First-principles data

| Formula | System | Theory | Remark | Nonradiative electron capture barrier in the Marcus approximation, charge state +2 before capture [eV] | Eb,p (classical, CC diagram, q = +1 before capture) [eV] | Nonradiative hole capture barrier in the Marcus approximation, charge state +1 before capture [eV] |
|---|---|---|---|---|---|---|
| Si | S_Si–S_Si center, net magnetization 0 μB (q = +2), 1 μB (q = +1) | r2SCAN | depends on the cell's size; such barriers missed their lab check, and real ones can be far lower | 1.31 | 1.72 | 2.25 |